Simulation summary

1. La3Y3TaNbO14 [P1]: TPSS (remark: doubtful: it includes the strain energy of another functional's geometry) formation energy -3.39 eV/atom
2. ε-FeSi-type nickel monosilicide: LDA (remark: doubtful: it includes the strain energy of another functional's geometry) formation energy -0.50 eV/atom; vs lab value: NiSi (Pnma): formation enthalpy -89.6 kJ/mol (298 K)
3. Cs3KPd2Cl8 [Fmmm]: r²SCAN (remark: doubtful: it includes the strain energy of another functional's geometry) formation energy -1.62 eV/atom
4. AlB2N3 [Cm]: PBE+D3(BJ) (remark: doubtful: it includes the strain energy of another functional's geometry) formation energy -0.94 eV/atom